Calculated properties

Crystal  Symmetry  System  Theory  Remark  Result
CaO₂STi  P4/mmm  lattice parameters set to CaTiO₂Se values  LDA  -  calculated band gap 0.8 eV
HfMoN₂  P6̄m2  (0001) biaxial strain, ε = +1.5%  PBEsol  -  density of states N(E) averaged over approximately E_F ± 0.2 eV 0.633 states/eV per atom; mean carrier speed at the Fermi energy 3.060 10⁵ m/s; strain energy E_s 7.176 meV/atom; direction-averaged in-plane stress σ_ip (positive for tension) 7.504 GPa
CdCu₂  I4/mmm  lattice parameters set to ScCu₂ values  AM05  -  calculated band gap 0.0 eV
Co₂LaO₆Y  P3̄m1  -  SevenNet-l3i5 (machine-learned potential)  not the ground state  frequency of the lowest Γ-point optical mode (negative values denote imaginary frequencies) -153.4 cm-1
lutetium tantalate  P4̄m2  under 3 GPa  HSE06@PBE  -  calculated band gap 4.5 eV
CdGa₅P₄  R3m  -  GFN1-xTB (tight binding)  -  volume per atom 26 Å3/atom
SSe₇Sn₄  Pm  -  PBE+D3(BJ)  -  density of states N(E) averaged over approximately E_F ± 0.4 eV 0.228 states/eV per atom
In₂PSb  Pmn2₁  -  PBE  -  volumetric mass density 5.109 g/cm^3; mean nearest-neighbour distance 2.647 Å; a-axis length 4.443 Å; b 8.925 Å; unit-cell edge length c 6.268 Å; mean bond length between the P site and its 4 nearest neighbours 2.617 Å